DFT results

formula  case  method  remark  interatomic N-Hf distance in the activated complex (bond made by the reaction) [Å]  interatomic Ga-F distance in the activated complex (bond made by the reaction) [Å]  Ga-N separation at the saddle point (bond broken in the reaction) [Å]  F-Hf separation at the saddle point (bond broken in the reaction) [Å]  lower bound on the imaginary frequency of the transition state [cm⁻¹]
amorphous HfO2 with 6.7 F per nm²  ligand transfer F* + Ga(NMe2)3 → NMe2* + GaF(NMe2)2, which hands NMe2 to a top Hf atom (originally bonded to 5 F and 1 O), 1.19 nm² cell  r2SCAN+rVV10  one patch of a glass that a learned potential made; the surface is metastable, as it has a lower form  2.12  1.85  2.91  2.14  81